We ran r²SCAN on the titanium vanadium aluminum carbide Ti<sub>4</sub>V<sub>2</sub>Al<sub>3</sub>C<sub>3</sub> in C2/c and found that its interband ε2 (3 eV) is 15 and its interband ε2 (5 eV) is 13.

When intermetallic Mn<sub>5</sub>Rh in Cmmm is calculated with r²SCAN, the interband ε2 (3 eV) is 19 and the interband ε2 (5 eV) is 7.8.

We ran r²SCAN on the lanthanum ruthenium phosphide La<sub>3</sub>Ru<sub>8</sub>P<sub>8</sub> in P4/mmm and found that its interband ε2 (0.5 eV) is 37, its interband ε2 (0.75 eV) is 21, its interband ε2 (1 eV) is 17, its interband ε2 (1.25 eV) is 18, its interband ε2 (1.5 eV) is 18 and its interband ε2 (2 eV) is 14.

We ran r²SCAN on intermetallic TiPd<sub>6</sub>Cu<sub>5</sub> in Cmmm and found that its interband ε2 (0.5 eV) is 62, its interband ε2 (0.75 eV) is 40, its interband ε2 (1 eV) is 31, its interband ε2 (1.25 eV) is 42, its interband ε2 (1.5 eV) is 41 and its interband ε2 (2 eV) is 30.

When the tantalum ruthenium rhodium germanide TaRuRhGe in I-4m2 is calculated with r²SCAN, the interband ε2 (3 eV) is 29 and the interband ε2 (5 eV) is 15.

We ran r²SCAN on Sr2NiRh3Ga4 in P-4m2 and found that its interband ε2 (3 eV) is 8.7 and its interband ε2 (5 eV) is 3.7.

We ran r²SCAN on the calcium hafnium niobium arsenide Ca<sub>2</sub>HfNbAs<sub>4</sub> in P2/m and found that its interband ε2 (3 eV) is 9.2 and its interband ε2 (5 eV) is 11.

We ran r²SCAN on intermetallic MgZr<sub>3</sub>Ir<sub>4</sub> in R-3m and found that its interband ε2 (0.5 eV) is 54, its interband ε2 (0.75 eV) is 27, its interband ε2 (1 eV) is 21, its interband ε2 (1.25 eV) is 19, its interband ε2 (1.5 eV) is 18 and its interband ε2 (2 eV) is 13.

When intermetallic Mg<sub>2</sub>Zr<sub>2</sub>Ir<sub>3</sub> in R-3m is calculated with r²SCAN, the interband ε2 (3 eV) is 10 and the interband ε2 (5 eV) is 10.

We ran r²SCAN on intermetallic La<sub>2</sub>Ni<sub>3</sub>Zn<sub>2</sub> in C2/m and found that its interband ε2 (0.5 eV) is 75, its interband ε2 (0.75 eV) is 54, its interband ε2 (1 eV) is 37, its interband ε2 (1.25 eV) is 30, its interband ε2 (1.5 eV) is 26 and its interband ε2 (2 eV) is 21.

When CaLa2Au2 in P4/mbm is calculated with r²SCAN, the interband ε2 (3 eV) is 4.0 and the interband ε2 (5 eV) is 6.8.

When KNb<sub>4</sub>O<sub>5</sub>F in P4/mmm is calculated with r²SCAN, the interband ε2 (3 eV) is 7.2 and the interband ε2 (5 eV) is 4.1.

We ran r²SCAN on Sc2TiNiCu2Al3 in Amm2 and found that its interband ε2 (3 eV) is 14 and its interband ε2 (5 eV) is 8.9.

When the yttrium nickel iridium phosphide Y<sub>2</sub>NiIr<sub>3</sub>P<sub>4</sub> in P-4m2 is calculated with r²SCAN, the interband ε2 (0.5 eV) is 59, the interband ε2 (0.75 eV) is 33, the interband ε2 (1 eV) is 26, the interband ε2 (1.25 eV) is 19, the interband ε2 (1.5 eV) is 16 and the interband ε2 (2 eV) is 11.

When PrPt5 in P6/mmm is calculated with r²SCAN, the interband ε2 (3 eV) is 15 and the interband ε2 (5 eV) is 7.2.

We ran r²SCAN on intermetallic YZrZn<sub>17</sub> in R3m and found that its interband ε2 (0.5 eV) is 65, its interband ε2 (0.75 eV) is 59, its interband ε2 (1 eV) is 42, its interband ε2 (1.25 eV) is 31, its interband ε2 (1.5 eV) is 27 and its interband ε2 (2 eV) is 28.

When intermetallic MgNi<sub>2</sub>Bi<sub>4</sub> in Cmcm is calculated with r2SCAN+rVV10, the interband ε2 (0.5 eV) is 59, the interband ε2 (0.75 eV) is 37, the interband ε2 (1 eV) is 27, the interband ε2 (1.25 eV) is 24, the interband ε2 (1.5 eV) is 25 and the interband ε2 (2 eV) is 19.

When Y5Se2S5 in C2/m is calculated with r²SCAN, the interband ε2 (3 eV) is 0.97 and the interband ε2 (5 eV) is 8.3.

We ran r²SCAN on the calcium palladium silicide Ca<sub>2</sub>Pd<sub>5</sub>Si<sub>3</sub> in Ibam and found that its interband ε2 (3 eV) is 5.9 and its interband ε2 (5 eV) is 5.5.

We ran r²SCAN on the calcium bismuth oxide CaBi<sub>2</sub>O<sub>5</sub> in Cmcm and found that its interband ε2 (0.5 eV) is 5.3, its interband ε2 (0.75 eV) is 4.6, its interband ε2 (1 eV) is 2.0, its interband ε2 (1.25 eV) is 1.3, its interband ε2 (1.5 eV) is 0.73 and its interband ε2 (2 eV) is 0.21.

When the silver gold germanide Ag<sub>3</sub>Au<sub>2</sub>Ge in Imma is calculated with r²SCAN, the interband ε2 (0.5 eV) is 73, the interband ε2 (0.75 eV) is 44, the interband ε2 (1 eV) is 33, the interband ε2 (1.25 eV) is 27, the interband ε2 (1.5 eV) is 22 and the interband ε2 (2 eV) is 17.

When intermetallic AgAuZn in P-6m2 is calculated with r²SCAN, the interband ε2 (3 eV) is 3.6 and the interband ε2 (5 eV) is 4.0.

When the thallium calcium chloride Tl<sub>5</sub>Ca<sub>3</sub>Cl<sub>12</sub> in P-62m is calculated with r2SCAN+rVV10, the interband ε2 (3 eV) is 0.21 and the interband ε2 (5 eV) is 2.2.

We ran r²SCAN on Pt2MnGa in I4/mmm and found that its interband ε2 (0.5 eV) is 19, its interband ε2 (0.75 eV) is 18, its interband ε2 (1 eV) is 19, its interband ε2 (1.25 eV) is 18, its interband ε2 (1.5 eV) is 18 and its interband ε2 (2 eV) is 17.

We ran r²SCAN on the magnesium copper germanide Mg<sub>2</sub>Cu<sub>3</sub>Ge in P6<sub>3</sub>/mmc and found that its interband ε2 (3 eV) is 14 and its interband ε2 (5 eV) is 5.6.

When the yttrium manganese carbide Y<sub>2</sub>Mn<sub>2</sub>C<sub>3</sub> in C2/m is calculated with r²SCAN, the interband ε2 (3 eV) is 12 and the interband ε2 (5 eV) is 9.1.

We ran r²SCAN on intermetallic Zr<sub>2</sub>V<sub>3</sub>Fe in R-3m and found that its interband ε2 (3 eV) is 17 and its interband ε2 (5 eV) is 9.6.

We ran r²SCAN on intermetallic La<sub>3</sub>Mg<sub>3</sub>PtAu<sub>2</sub> in P-62m and found that its interband ε2 (3 eV) is 6.1 and its interband ε2 (5 eV) is 6.4.

When Mg2In6Ga in C2/m is calculated with r²SCAN, the interband ε2 (3 eV) is 4.5 and the interband ε2 (5 eV) is 0.94.

We ran r2SCAN+rVV10 on SrScAs in I4/mmm and found that its interband ε2 (0.5 eV) is 13, its interband ε2 (0.75 eV) is 14, its interband ε2 (1 eV) is 9.6, its interband ε2 (1.25 eV) is 7.0, its interband ε2 (1.5 eV) is 6.5 and its interband ε2 (2 eV) is 3.0.

We ran r²SCAN on intermetallic Li<sub>3</sub>Mg<sub>3</sub>In<sub>2</sub> in R3m and found that its interband ε2 (3 eV) is 13 and its interband ε2 (5 eV) is 2.0.

We ran r²SCAN on intermetallic HfRhZnAl in F-43m and found that its interband ε2 (0.5 eV) is 0.12, its interband ε2 (0.75 eV) is 0.04, its interband ε2 (1 eV) is 6.4, its interband ε2 (1.25 eV) is 55, its interband ε2 (1.5 eV) is 52 and its interband ε2 (2 eV) is 14.